formula; space group; system; theory; remark; isotropic ⁹¹Zr hyperfine coupling a [MHz]
HZO; Pc; Al-Y pair (AlZr–YZr), polar orthorhombic phase, Hf and Zr in alternate (001) planes, charge -1, spin 1/2, about C1 symmetry, nucleus: Zr with 7 O at 2.06 to 2.25 Å, 3.6 Å from the atom with the most spin; DD-PBE0 on HSE06 geometries; "this charge is never the stable one; the isotropic part is numerically unsure by about 3 MHz; the isotropic part lacks core polarization"; 4.90
monoclinic zirconium dioxide; P2_1/c; Mg-H pair (Mg_Zr–H_i), charge 0, spin 1/2, about C1 symmetry, nucleus: Zr with 7 O at 2.08 to 2.19 Å, 2.08 Å from the atom with the most spin; r²SCAN on HSE06 geometries; "this charge is never the stable one; the isotropic part is numerically unsure by about 3 MHz; the isotropic part lacks core polarization; in a test radical the isotropic part was over 25% off the all-electron value"; 12.6
o-hafnia; Pca2_1; Zr-O pair (Zr_Hf–O_i), charge +1, spin 1/2, about C1 symmetry, nucleus: Zr with 8 O at 2.05 to 2.30 Å, part of the defect, 2.2 Å from the atom with the most spin; HSE06; "this charge is never the stable one; the isotropic part is numerically unsure by about 3 MHz; the electron may be partly the host's own; the isotropic part lacks core polarization"; 5.27
zircon (ZrSiO4); -; Y-H pair (Y_Zr–H_i), charge -1, spin 1/2, about C1 symmetry, nucleus: Zr with 8 O at 2.16 to 2.35 Å and 1 H at 2.55 Å, with the most spin; DD-PBE0 on HSE06 geometries; "hardly checked against measurements for such a metal; this charge is never the stable one; much of the isotropic part may be the PAW potential's error; the isotropic part is numerically unsure by about 3 MHz; the orbital term is left out, and may be large; the isotropic part lacks core polarization"; 179